Calculated properties

Crystal, Space group, System, Functional, Remark, Result
monoclinic hafnium oxide, P21/c, "P_O center, O site in a shell of 3 Hf, mean radius 2.08 Å, charge states +1 and 0 with net moments of 0 μB and 1 μB respectively", HSE06, it has rearranged away from the named sites; a lower electronic state was found; one charge is never the lowest (negative U); such values missed their lab check, "relaxation energy (charge +1, from the geometry of charge 0) 2.16 eV; Huang Rhys factor (charge +1, from the geometry of charge 0) 46; effective phonon energy (charge +1, along the +1/0 configuration coordinate) 44 meV; relaxation energy (charge 0, from the geometry of charge +1) 1.78 eV; Huang Rhys factor (charge 0, from the geometry of charge +1) 67; effective phonon energy (charge 0, along the +1/0 configuration coordinate) 23 meV"
beta-Si3N4, P63/m, "As on N's site, on the N site with 3 Si neighbours at a mean 1.74 Å, net spin 0 μB at charge 0 and 1 μB at charge -1", HSE06, one charge is never the lowest (negative U); from an extrapolated curve; such values missed their lab check, "relaxation energy (charge -1, from the geometry of charge 0) 1.55 eV; Huang Rhys factor (charge -1, from the geometry of charge 0) 32"
3C-silicon carbide, F-43m, "V_Si center, total magnetic moment 2 μB for q = 0 and 3 μB for q = -1, metastable configuration at q = 0", DD-r2SCAN, may be a broken-symmetry spin state; such values missed their lab check, "relaxation energy (charge 0, from the geometry of charge -1) 0.23 eV; Huang Rhys factor (charge 0, from the geometry of charge -1) 3.5; effective phonon energy (charge 0, along the 0/-1 configuration coordinate) 55 meV; relaxation energy (charge -1, from the geometry of charge 0) 0.23 eV; Huang Rhys factor (charge -1, from the geometry of charge 0) 3.5; effective phonon energy (charge -1, along the 0/-1 configuration coordinate) 55 meV"
alpha-quartz SiO2, P3221, "interstitial K, net spin 0 μB at charge +1 and 1 μB at charge 0", HSE06, one charge is never the lowest (negative U); from an extrapolated curve; such values missed their lab check, "relaxation energy (charge 0, from the geometry of charge +1) 3.16 eV"